First-principles data

According to one-shot HSE06 on r²SCAN+rVV10 orbitals and geometries, a free-standing (100) slab of polar orthorhombic (Pca21) Hf₀.₅Zr₀.₅O₂ with 6 cation layers (P ∥ c, alternating Hf/Zr planes, 1×2 supercell, unpassivated, 2 Sc_Hf + 1 V_O per 51 Å² cell, dopants in the topmost cation layer of the face with the lower pre-doping vacuum level) (remark: not checked against measurements) has a Sc dopant solution energy vs. bixbyite Sc₂O₃ taken in and monoclinic HfO₂ expelled of -0.006 eV per Sc.